Simulation summary

At the r²SCAN+rVV10 level, O3 adsorbed on bare TiN(111), ending in Ti (coverage 1.08 per nm², reacted: split into 3 × O (on Ti), 2 O-O bonds opened) (remark: may include a change of the slab's magnetic state; the slab's magnetism is unchecked; the slab's magnetism is probably much exaggerated) shows a Bader charge of the adsorbate, summed over its original atoms of -3.76 e, an adsorbate-induced work-function shift, Δφ of 0.10 eV and an absolute value of the Hirshfeld magnetic moment on the adsorbate of 0.03 Bohr magnetons.
According to r²SCAN+rVV10, Cl2 adsorbed on bare cubic TaN(100), distorted (coverage 0.65 per nm², reacted: split into 2 × Cl (on Ta), 1 Cl-Cl bond opened) (remark: the thin slab distorts; the surface is metastable, as it has a lower form) has a Bader charge of the adsorbate, summed over its original atoms of -1.33 e and an adsorbate-induced work-function shift, Δφ of 0.71 eV.
At the r²SCAN+rVV10 level, CF adsorbed on Si(100)-(2×1), with one H on each dimer atom (coverage 0.85 per nm², reacted: its C on 2 Si, inserted into a surface bond, and in the surface 1 Si-Si bond opened) shows a Bader charge of the adsorbate, summed over its original atoms of -1.51 e, an E_vac(after adsorption) − E_vac(before adsorption) of 0.21 eV and an absolute value of the Hirshfeld magnetic moment on the adsorbate of 0.65 Bohr magnetons.
At the r²SCAN+rVV10 level, RuO₄ on clean Ta(110) (coverage 0.81 per nm², reacted: split into RuO (on Ta) and 3 × O (on Ta), 3 Ru-O bonds opened) shows a Bader charge of the adsorbate, summed over its original atoms of -5.18 e and an adsorbate-induced work-function shift, Δφ of -0.46 eV.
According to r²SCAN+rVV10, MoOCl4 adsorbed on bare Mo(110) (coverage 0.89 per nm², reacted: split into MoOCl (on Mo) and 3 × Cl (on Mo), 3 Mo-Cl bonds opened) has a Bader charge of the adsorbate, summed over its original atoms of -3.15 e and an adsorbate-induced work-function shift, Δφ of -0.37 eV.
At the r²SCAN+rVV10 level, F₂ on clean Rh(111) (coverage 1.01 per nm², reacted: split into 2 × F (on Rh), 1 F-F bond opened) shows a Bader charge of the adsorbate, summed over its original atoms of -1.28 e and an adsorbate-induced work-function shift, Δφ of 0.33 eV.